orthorhombic Al$_{10}$CuNiMo$_{4}$ (space group No. 47), neutral Mo vacancy (site 2 of 3), 32-atom supercell, elemental reference states; HSE06 hybrid DFT (remark: doubtful: it includes the strain energy of another functional's geometry); formation energy: 2.12 eV
LiZrRhPb (space group F-43m), neutral Zr vacancy, 32-atom cell, from the pure elements; r2SCAN meta-GGA; formation energy: 1.86 eV
cubic TiInAg$_{3}$Se$_{4}$ (space group No. 215), neutral Ag-on-Ti antisite defect, 36-atom supercell, elemental reference states; HSE06 hybrid DFT (remark: doubtful: it includes the strain energy of another functional's geometry); formation energy: 4.99 eV
tetragonal InPd$_{3}$La$_{2}$Si$_{4}$ (space group No. 115), neutral Pd-on-La antisite defect, 30-atom supercell, elemental reference states; r2SCAN meta-GGA; formation energy: 3.97 eV
monoclinic VW$_{2}$Ta$_{5}$C$_{8}$ (space group No. 8), neutral C vacancy (next to 6 Ta), 48-atom supercell, elemental reference states; r2SCAN meta-GGA; formation energy: 0.68 eV
trigonal Ti$_{2}$WC$_{2}$Si (space group No. 156), neutral Si vacancy (next to 3 Ti and 3 W), 48-atom supercell, elemental reference states; r2SCAN+D3(BJ)+SOC (remark: doubtful: it includes the strain energy of another functional's geometry); formation energy: 1.71 eV
Hf6CN5 (space group P2/m), neutral O interstitial, 24-atom cell, from the pure elements; MACE-MPA-0 (machine-learned potential); formation energy: -0.24 eV
triclinic Cu$_{3}$YP$_{2}$ (space group No. 2), neutral interstitial Cu, 24-atom supercell, elemental reference states; HSE06 hybrid DFT (remark: doubtful: it includes the strain energy of another functional's geometry); formation energy: 2.64 eV
orthorhombic HgCdMg$_{2}$Te$_{4}$ (space group No. 38), neutral interstitial Li atom, 32-atom supercell, elemental reference states; LAK (remark: doubtful: it includes the strain energy of another functional's geometry); formation energy: 0.17 eV
cubic PbCl$_{2}$ (space group No. 225), neutral interstitial Pb, 24-atom supercell, Pb-rich conditions; rVV10; formation energy: 2.29 eV
tetragonal Sc$_{2}$Ba$_{3}$O$_{7}$ (space group No. 139), neutral Ba vacancy (9-fold site), 60-atom supercell, elemental reference states; HSE06 hybrid DFT (remark: doubtful: it includes the strain energy of another functional's geometry); formation energy: 10.05 eV
SrLaPt2P2 (space group P63/mmc), neutral La-on-Pt antisite, 48-atom cell, from the pure elements; PET-OMat-S (machine-learned potential); formation energy: 2.32 eV
Au8Cu (space group I4/mmm), neutral Cu-on-Au antisite (next to 10 Au and 2 Cu), 27-atom cell, Cu-rich; SevenNet-l3i5 (machine-learned potential); formation energy: 0.02 eV
monoclinic ZrSSe (space group No. 10), neutral Zr vacancy (next to 2 S and 4 Se), 24-atom supercell, elemental reference states; MS2 (remark: doubtful: it includes the strain energy of another functional's geometry); formation energy: 6.75 eV
hexagonal ZnNi$_{3}$Si$_{2}$ (space group No. 191), neutral Zn-on-Si antisite defect, 36-atom supercell, elemental reference states; PET-MAD-S 1.6 (machine-learned potential); formation energy: 0.97 eV
tetragonal BiPd$_{9}$Nb$_{2}$ (space group No. 123), neutral Nb vacancy, 24-atom supercell, elemental reference states; r2SCAN+rVV10; formation energy: 1.57 eV
trigonal CaH$_{2}$O$_{2}$ (space group No. 164), neutral Ca vacancy, 45-atom supercell, elemental reference states; r2SCAN meta-GGA (remark: doubtful: it includes the strain energy of another functional's geometry); formation energy: 11.03 eV
monoclinic Ge$_{2}$SiC (space group No. 6), neutral Ge vacancy (site 2 of 6), 24-atom supercell, elemental reference states; HSE06 hybrid DFT (remark: doubtful: it includes the strain energy of another functional's geometry); formation energy: 0.92 eV
monoclinic RhIr$_{3}$ (space group No. 12), neutral Ir-on-Rh antisite defect, 32-atom supercell, Ir-rich conditions; GGA-PBEsol; formation energy: -0.01 eV
tetragonal ZnNi$_{6}$Ru (space group No. 123), neutral Ru vacancy, 32-atom supercell, elemental reference states; optB86b-vdW (remark: doubtful: it includes the strain energy of another functional's geometry); formation energy: 1.05 eV
tetragonal PtRhYSi$_{2}$ (space group No. 119), neutral Si-on-Rh antisite defect, 25-atom supercell, elemental reference states; optPBE-vdW (remark: doubtful: it includes the strain energy of another functional's geometry); formation energy: 2.24 eV
Ca2Pd4InSn (space group P-3m1), neutral Sn vacancy, 32-atom cell, from the pure elements; r2SCAN meta-GGA (remark: doubtful); formation energy: 2.66 eV
InSb3SeTe5 (space group R3m), neutral Te vacancy (site 4 of 5), 40-atom cell, from the pure elements; rVV10; formation energy: 1.38 eV
tetragonal Ir$_{6}$RuV (space group No. 123), neutral vanadium-on-Ru antisite defect, 32-atom supercell, elemental reference states; r2SCAN meta-GGA; formation energy: -2.07 eV
hexagonal Ir$_{3}$Sc$_{5}$ (space group No. 193), neutral Sc-on-Ir antisite defect, 32-atom supercell, Sc-rich conditions; MACE-MPA-0 (machine-learned potential); formation energy: 1.08 eV
orthorhombic Ni$_{3}$CoSi$_{8}$ (space group No. 69), neutral Ni vacancy (site 1 of 2), 24-atom supercell, elemental reference states; GGA-PBEsol; formation energy: 2.75 eV
Cs2PbCl2At2 (space group I4/mmm), neutral Cl vacancy, 35-atom cell, from the pure elements; DFT-LDA (remark: doubtful: it includes the strain energy of another functional's geometry); formation energy: 3.71 eV
Ti5C3P2 (space group R-3m), neutral Ti vacancy (site 3 of 3), 40-atom cell, from the pure elements; PET-OMAD-S (machine-learned potential); formation energy: 6.32 eV
orthorhombic Al$_{3}$Ga$_{5}$AsSb$_{7}$ (space group No. 25), neutral Ga vacancy (site 2 of 3), 32-atom supercell, elemental reference states; GGA-PBEsol (remark: doubtful); formation energy: 1.82 eV
ScZr3Sn2 (space group P-4m2), neutral C interstitial, 24-atom cell, from the pure elements; vdW-DF3-opt1 (remark: doubtful: it includes the strain energy of another functional's geometry); formation energy: -0.98 eV
orthorhombic Fe$_{14}$MnGe (space group No. 65), neutral Fe vacancy (site 6 of 6), 32-atom supercell, elemental reference states; SOGGA (remark: doubtful: it includes the strain energy of another functional's geometry); formation energy: 2.53 eV
orthorhombic CuMgPI (space group No. 25), neutral P-on-Cu antisite defect, 32-atom supercell, elemental reference states; PET-MAD-S 1.6 (machine-learned potential); formation energy: -0.16 eV